DFT (PBE) gives a neutral As-on-Ge antisite in GeAlAsSe in P4/mmm (32-atom cell, from the pure elements) an E$_f$ of 0.49 eV. DFT (PBEsol) gives a neutral copper monovacancy (VCu) in Cu$_2$CdSnO$_4$ in P312 (24-atom supercell, referenced to the pure elements) an E$_f$ of 1.03 eV. SevenNet-l3i5 (machine-learned potential) predicts that a neutral niobium monovacancy (VNb) in NbMoS$_2$Se$_2$ in P-6m2 (24-atom supercell, referenced to the pure elements) (remark: doubtful: it includes the strain energy of another functional's geometry) has an E$_f$ of 5.17 eV. PET-MAD-S 1.6 (machine-learned potential) gives a neutral copper monovacancy (VCu) in Cu$_2$NF in P-4m2 (32-atom supercell, referenced to the pure elements) an E$_f$ of 1.06 eV. optB88-vdW predicts that a neutral S interstitial in 2H-WS2 in P63/mmc (24-atom cell, W-rich) (remark: doubtful: it includes the strain energy of another functional's geometry) has an E$_f$ of 4.70 eV. PET-OMAD-S (machine-learned potential) gives a neutral germanium-on-silicon antisite defect (GeSi) (site 2 of 3) in GeSi$_7$ in R3 (supercell of 32 atoms, under germanium-rich conditions) an E$_f$ of 0.17 eV. DFT (LDA) predicts that a neutral arsenic-on-phosphorus antisite defect (AsP) (next to 4 Al) in Al$_7$GaP$_4$As$_4$ in Pmm2 (32-atom supercell, referenced to the pure elements) (remark: doubtful: it includes the strain energy of another functional's geometry) has an E$_f$ of 0.12 eV. DFT (r2SCAN) predicts that a neutral Ga self-interstitial (Ga_i) in InGaAl4P4As2 in C2, No. 5 (supercell size: 48 atoms, reference: pure elements) (remark: doubtful: it includes the strain energy of another functional's geometry) has an E$_f$ of 3.80 eV.